| crystal | space group | case | functional | remark | ¹⁷O Fermi contact term [MHz] | anisotropic part b of the ¹⁷O hyperfine interaction (A∥ = a_iso + 2b) [MHz] |
|---|---|---|---|---|---|---|
| m-hafnia | - | N substitutional on O complexed with a Ta substitutional on Hf, charge +1, spin 1/2, on the O site with 3 Hf at a mean 2.08 Å, about C1 symmetry, nucleus: O with 1 Ta at 2.17 Å and 3 Hf at 2.18 to 2.29 Å, 2.85 Å from the atom with the most spin | r²SCAN on HSE06 geometries | this charge is never the stable one; in a test radical the isotropic part was over 25% off the all-electron value | -8.62 | -4.08 |
| theta-Al2O3 | C2/m | Ga on Al's site next to interstitial H, charge 0, spin 1/2, on the Al site with 4 O at a mean 1.77 Å, about C1 symmetry, nucleus: O with 2 Al at 1.75 to 1.82 Å and 1 Ga at 1.83 Å, 2.52 Å from the atom with the most spin | r²SCAN on HSE06 geometries | this charge is never the stable one; in a test radical the isotropic part was over 25% off the all-electron value | -43.2 | -8.42 |